DFT (PBE) predicts that a (110)-oriented surface of Rb2KCrF6 (Fm-3m) (6.3 Å film) has a surface energy σ of 0.30 J m-2.

WC predicts that a (100)-oriented surface of WGeSi (I4mm) (8.2 Å film) (remark: doubtful: it includes the strain energy of another functional's geometry) has a surface energy σ of 2.53 J m-2.

PET-OMAD-S (machine-learned potential) predicts that a (110)-oriented surface of ordered Sb2Se1.5Te1.5 (P-1) (14.0 Å film) has a surface energy σ of 0.25 J m-2.

WC predicts that a substitutional zinc impurity at the palladium site in L12 PdCu3 (Pm-3m) (1 in 8) (remark: doubtful: it includes the strain energy of another functional's geometry) has a substitutional energy of -0.17 eV.